Computed values

With HSE06@PBE, we obtain for ordered CdS0.75Te0.25 (Cm, no. 8) a calculated bandgap of 1.2 eV.